Simulation summary

## HfLa2MgO6 (#12)
HSE06+BSE results
refractive index at 589 nm including excitonic effects: 2.166

## AlGa2Ni2 (#164), (0001) in-plane biaxial strain of -0.5%
optB86b-vdW results
average DOS within approximately ±0.2 eV of the Fermi level: 0.270 states/eV per atom
E_strain: 0.761 meV/atom
mean in-plane normal stress in the tension-positive convention: -1.518 GPa

## Cd4HgSTe4 (R3m)
PBEsol+D3(BJ) results
remark: doubtful: it includes the strain energy of another functional's geometry
formation energy from the elements: -0.26 eV per atom

## GePtSTe (#12)
GGA-PBEsol results
lowest Γ-point phonon frequency excluding acoustic modes (imaginary reported as negative): 39.01 1/cm

## Cd3Mg2Sc2Zn (#115)
GGA-PBEsol results
incompressibility: 68 GPa

## AgBaBiCa (#216)
r²SCAN results
formation energy from the elements: -0.69 eV per atom

## Ag2AuCuGa8 (#139)
GGA-PBEsol results
cell volume per atom: 18.1 A^3/atom

## Cl5Cs2GeI (#107)
BEEF-vdW results
remark: without LO-TO splitting
highest Γ-point phonon frequency: 272 1/cm